compound  space group  functional  Pd 4d projected DOS at the Fermi level (states/eV per Pd atom)  Ga 4s projected DOS at the Fermi level (states/eV per Ga atom)  Ga 4p projected DOS at the Fermi level (states/eV per Ga atom)  Ge 4s projected DOS at the Fermi level (states/eV per Ge atom)  Ge 4p projected DOS at the Fermi level (states/eV per Ge atom)
PdGaGe  F-43m  DFT (r2SCAN)  0.13  0.046  0.24  0.041  0.39